## α-cristobalite SiO2(101) containing 4.9 Si–H bonds per nm², surface O atom (bonded to Si, and to O of the adsorbate; 1.3 Å below the adsorbate-free surface's top heavy atom) beside adsorbed atomic O, coverage 0.61 per nm²
HSE06 ΔSCF on r²SCAN+rVV10 geometries results
remark: its lab check passed, but had no case like this; at best metastable, as a reacted form is lower; a bond of the surface opens; less sure, as electrons probably drifted into a level that the hole pulls down
core-level O 1s binding energy (from the vacuum level of the adsorbate-free surface, calibrated to one measured line): 538.88 eV
core-level O 1s binding-energy shift (relative to the substrate's own line): 1.24 eV

## hydroxylated anatase TiO2(001), with 4.7 terminal OH per nm², surface O atom (bonded to H, and to C of the adsorbate; accepting an H bond from O, donating an H bond to O; 1.4 Å above the adsorbate-free surface's top heavy atom) beside reacted acetone (turned into C3H7O2 (with OH from the slab, on Ti)), coverage 0.78 per nm²
HSE06 ΔSCF on r²SCAN+rVV10 geometries results
remark: the real surface's full reconstruction is left out; other products may be lower
core-level O 1s binding energy (from the vacuum level of the adsorbate-free surface, calibrated to one measured line): 538.28 eV
core-level O 1s binding-energy shift (relative to the substrate's own line): 2.53 eV

## bare, unpassivated (001) surface of the monoclinic polymorph of HfO2, O atom (in C4H10AlO; bonded to C and Al, and to Hf of the surface) of reacted AlMe2(OiPr) (split into C4H10AlO (on Hf and O) and CH3 (on Hf)), coverage 0.95 per nm²
HSE06 ΔSCF on r²SCAN+rVV10 geometries results
remark: its lab check passed, but had no case like this; the surface is metastable, as it has a lower form; other products may be lower
core-level O 1s binding energy (from the vacuum level of the adsorbate-free surface, calibrated to one measured line): 537.42 eV
core-level O 1s binding-energy shift (relative to the substrate's own line): 1.37 eV

## Al2O3 (amorphous, 7.2 surface OH per nm²), surface O atom (bonded to 3 Al; accepting an H bond from O; 2.9 Å below the adsorbate-free surface's top heavy atom) beside intact adsorbed W(CO)6, coverage 0.90 per nm²
PBEsol ΔSCF on r²SCAN+rVV10 geometries results
remark: its lab check passed, but had no case like this; one small patch, and a learned potential made the glass; the surface is metastable, as it has a lower form; a bond of the surface opens
core-level O 1s binding energy (from the vacuum level of the adsorbate-free surface, calibrated to one measured line): 535.86 eV
core-level O 1s binding-energy shift (relative to the substrate's own line): -0.18 eV

## β-Si3N4(0001) slab with 6.0 F and 6.0 NH per nm² on its surface, O atom (bonded to C and Al; accepting an H bond from N) of intact adsorbed AlMe2(OiPr), coverage 0.67 per nm²
PBEsol ΔSCF on r²SCAN+rVV10 geometries results
remark: its lab check passed, but had no case like this; at best metastable, as a reacted form is lower
core-level O 1s binding energy (from the vacuum level of the adsorbate-free surface, calibrated to one measured line): 535.90 eV

## hydroxylated m-ZrO2(-111) slab with 4.5 bridge-bonded OH per nm² of surface, surface O atom (bonded to H and Zr, and to Hf of the adsorbate; 0.9 Å above the adsorbate-free surface's top heavy atom) beside intact adsorbed HfCp2Cl2, coverage 0.75 per nm²
HSE06 ΔSCF on r²SCAN+rVV10 geometries results
remark: its lab check passed, but had no case like this; partly dissociated, with a bond stretched by over 18%; at best metastable, as a reacted form is lower; a bond of the surface opens
core-level O 1s binding energy (from the vacuum level of the adsorbate-free surface, calibrated to one measured line): 536.29 eV
core-level O 1s binding-energy shift (relative to the substrate's own line): 1.66 eV

## bare hexagonal La2O3(0001), surface O atom (bonded to 4 La; 0.8 Å below the adsorbate-free surface's top heavy atom) beside reacted XeF2 (split into Xe (on La) and 2 × F (on La)), coverage 0.83 per nm²
PBEsol ΔSCF on r²SCAN+rVV10 geometries results
remark: its lab check passed, but had no case like this; other products may be lower; a little less sure, as it converged slowly
core-level O 1s binding energy (from the vacuum level of the adsorbate-free surface, calibrated to one measured line): 533.55 eV